[r2SCAN+rVV10 on rescaled PBEsol geometries] Co (#225), (354) surface plane, off-cut from (111), not reconstructed (remark: not checked against measurements): surface energy = 2.94 J/m² [experiment: Co (Fm-3m): mean surface energy = 2.282 J/m² (high temperature, near melting point)]
[HSE06 on r2SCAN geometries] SiC (F-43m), Ni on Si's site at the Si core of the Lomer edge dislocation, Burgers vector 1/2⟨110⟩, line along ⟨110⟩, glide plane (001), core structure: 5/7 ring, one defect per 12.3 Å of line (remark: not checked against measurements; the crystal between the cell's cores is strongly sheared): transition level above the bulk valence band (+1/0, in the bulk) = 0.50 eV, transition level above the bulk valence band (0/-1, in the bulk) = 0.92 eV
[HSE06] monoclinic ZrO2 (P21/c), La on Zr's site next to a vacancy of O, charge -2, spin 1/2, on the O site with 3 Zr at a mean 2.09 Å, about C1 symmetry, nucleus: Zr with 7 O at 2.11 to 2.26 Å, 3.27 Å from the atom with the most spin (remark: hardly checked against measurements for such a metal; much of the isotropic part may be the PAW potential's error; the isotropic part is numerically unsure by about 3 MHz; the orbital term is left out, and may be large; the isotropic part lacks core polarization): principal ⁹¹Zr hyperfine value (smallest in size) = 14.3 MHz, principal ⁹¹Zr hyperfine value (middle in size) = 30.8 MHz, principal ⁹¹Zr hyperfine value (largest in size) = 34.6 MHz
[HSE06 ΔSCF on r2SCAN+rVV10 geometries] aminated (001)-oriented monoclinic HfO₂ with surface densities of 3.8 nm⁻² for bridging NH₂ and 3.8 nm⁻² for bridging OH, surface O atom (bonded to 2 Hf, and to Mo of the adsorbate; accepting an H bond from O; 0.4 Å below the adsorbate-free surface's top heavy atom) beside intact adsorbed MoO2Cl2, 0.95 nm⁻² coverage (remark: its lab check passed, but had no case like this; the surface is metastable, as it has a lower form): core-level O 1s binding energy (from the vacuum level of the adsorbate-free surface, calibrated to one measured line) = 535.35 eV, core-level O 1s binding-energy shift (relative to the substrate's own line) = 0.65 eV
[r2SCAN+rVV10] HfO₂ in the polar orthorhombic Pca2_1 structure with Y replacing 6.25% and Gd replacing 6.25% of the cations, charge-balanced by vacancies on 3.12% of the O sites, zero stress, single Hf₂₈Y₂Gd₂O₆₂ SQS, homogeneous polarization switching via Pbcm, O ions crossing the cation planes (remark: 4f levels left out): volume per cation site (at the transition state) = 33.43 Å³, computed band gap (at the transition state) = 3.76 eV
[rev-vdW-DF2] adsorbate-free NiAl(110), ordered monolayer of the thiol C11H24S (R-SH → RS* + ½ H2, R = undecyl), 4.33 molecules/nm², 1 per cell (remark: this kind of calculation missed its lab check): monolayer thickness (from the uncoated surface's top atom to the molecules', not counting H) = 12.2 Å
[rev-vdW-DF2] CHCHCC adsorbed on Al/Cu-terminated η2-CuAl (001) (b < c < a axis convention): net Bader charge on the adsorbate = -1.76 e, work function change on adsorption (one adsorbate per 1.23 nm²) = 0.08 eV, highest harmonic wavenumber of the adsorbate = 3033 cm-1
[r²SCAN] corundum (Al₂O₃), gallium–chlorine complex (Ga_Al–Cl_O), charge-state-specific ground-state geometry (remark: the supercell may bias an open shell's anisotropy; not checked against measurements): slope of the formation energy with tensile biaxial strain in the (001) plane (charge +2, Fermi level at the valence band top) = -247 meV/%, slope of the formation energy with tensile strain under uniaxial stress along [100] (charge +2, Fermi level at the valence band top, minimum over orientations) = -113 meV/%, slope of the formation energy with tensile strain under uniaxial stress along [100] (charge +2, Fermi level at the valence band top, maximum over orientations) = -66 meV/%
[r²SCAN] amorphous InGaO_x (In/Ga = 1/5), O atom (bonded to 1 In and 2 Ga; 2.74 Å from the defect) at interstitial H (charge +1; as a hydroxyl; nearest metals Ga at 2.4 Å, Ga at 2.5 Å, Ga at 2.6 Å, Ga at 2.8 Å and Ga at 3.1 Å) (remark: not checked against measurements; a learned potential made the glass; includes a lasting rearrangement of the glass; without the cell's charged background, about 0.2 eV higher per unit of positive charge; with the core hole its sign may differ): initial-state O 1s binding-energy shift (relative to its element's mean in the defect-free film) = -0.27 eV, initial-state O 1s binding-energy shift (relative to the same atom without the defect) = 0.01 eV
[harmonic transition-state theory on r2SCAN+rVV10//rev-vdW-DF2] reaction Ru(CH2CHCHCH2)(PhEt)* → Ru(CH2CHCHCH2)* + PhEt* on Ru(0001) precovered with 3.8 NH per nm², 1.59 nm² cell, PhEt: ethylbenzene (remark: the same calculation in rev-vdW-DF2 missed its lab check on clean surfaces' barriers; a bond is so stretched that an adsorbate may be little more than its pieces; may be too fast, as any rise to the separated fragments isn't counted): log10 of the forward rate constant in s⁻¹ (200 °C) = 9.6, log10 of the forward rate constant in s⁻¹ (300 °C) = 10.1, log10 of the forward rate constant in s⁻¹ (400 °C) = 10.4
[ωB97M-V/SMD//B3LYP-D4] hydrolysis of SiF₃-OSi(CH₃)₃ at the Si-O bond by H2O in water (cluster model of a silylated oxide or low-k film), associative reaction in pure water with 3 more waters included explicitly (remark: this method missed its lab check): Gibbs energy of the reactant complex relative to the separated reactants (25 °C) = 27.7 kJ/mol, Gibbs energy of the first intermediate relative to the separated reactants (adduct, 25 °C) = 20.9 kJ/mol, Gibbs energy of the second intermediate relative to the separated reactants (adduct, 25 °C) = 23.7 kJ/mol, Gibbs energy of the third intermediate relative to the separated reactants (adduct, 25 °C) = 26.7 kJ/mol, Gibbs energy of the fourth transition state relative to the separated reactants (Si-O breaks, 25 °C) = 41.1 kJ/mol
[PBEsol on r2SCAN geometries] Ta₄N₃ (#139), interstitial zinc diffusion, defect rock salt, vacancies ordered (remark: not checked against measurements; a lower path may be missing): migration barrier (within the (001) plane) = 4.32 eV, upper bound on the migration barrier (in all three dimensions) = 4.88 eV, solution energy at the highest saddle (against bulk Zn) = 8.46 eV